Computed values

[PBEsol] GeBiSbSe4 [I-4m2]: volume per atom = 26.0 Å^3/atom
[PBE] WNb2 [P-3m1], biaxially strained by +1% in the (0001) plane: volume per atom = 17.4 Å^3/atom